Computed values

formula; symmetry; functional; remark; formation energy [eV/atom]; experiment
orthorhombic AsIn3SSe2; Pmn2_1; PBEsol; -; -0.40; -
monoclinic CMo5N5Nb; Pm; r2SCAN; -; -0.55; -
cubic IrSiSr; P2_13; r2SCAN+D3(BJ); -; -0.78; -
Sb2Te3; Fdd2; MS-B86bl; doubtful: it relaxed to a cell whose proportions differ from the given one's by over 8%; -0.05; Sb2Te3 (rhombohedral, R-3m): formation enthalpy -56.5 kJ/mol, or -0.117 eV/atom (298 K)